Computed values

Within DFT (r2SCAN), a neutral Si monovacancy in CoSc2Si2 (space group P4/mbm, No. 127) (30-site supercell, all Δμ = 0 relative to the elemental phases) is found to have a defect formation energy of 3.4 eV. The (11-20) surface of Y3Sc2 (space group R-3m) (6.8 Å film) was studied in hybrid DFT (HSE06), where its work function equals 3.1 eV. The (10-10) face of FeGa3Sc3Sn2 (space group P-62m, No. 189) (film 12.0 angstroms in thickness) was studied in DFT (LDA) (remark: doubtful: it includes the strain energy of another functional's geometry), where its surface energy equals 1.2 J/m². BaCs2S4Th (space group P2/m, No. 10) was studied in DFT-PBEsol, where its energy of formation equals -1.8 eV per atom. La substituting for Hf (13-fold site) in Hf5Te4 (space group I4/m, No. 87) (20% La doping) was studied in mBEEF, where its density of states within about 0.4 eV of the Fermi level equals 0.764 states/eV per atom. Within DFT (r2SCAN), As2BGa2Sb (space group Imm2, No. 44) is found to have a mean electron mass of 0.18 electron masses. The (100) face of SZr (space group P4/nmm, No. 129) (film 8.9 angstroms in thickness) was studied in DFT (r2SCAN), where its surface energy equals 1.3 J/m². Within hybrid DFT (HSE06), Pt substituting for Pd in MoSi2-type Ti2Pd (space group I4/mmm) (1 in 9) is found to have a substitution energy of -0.9 eV.